[r2SCAN] LiWO3 (R3c): density = 7.64 g/cm³, energy above competing phases = 46 meV/atom, cohesive energy = 5.89 eV/atom, states at Fermi level = 0.27 per eV per atom
[r2SCAN+rVV10] orthorhombic Tl5Nb2S4Cl9 (Immm, #71): bulk modulus = 26 GPa
[PBE] β-thorium tetrachloride: calculated band gap = 3.70 eV
[HSE06] LaCe2I2Br5 (I4/mmm): energy of formation = -1.93 eV per atom